α-cristobalite SiO2(101) surface with 4.9 single silanol groups per nm², band of the umbrella of CH3 bonded to C (mixed with the wag of CH2 bonded to C and O; 2 modes per cell) at the reacting site after the step O-H* + SiMe3(OEt) → O-SiMe2(OEt)* + CH4, A_cell = 1.6 nm² by r2SCAN+rVV10 (remark: the product may have lower forms) → share of the named motion in the band 49 %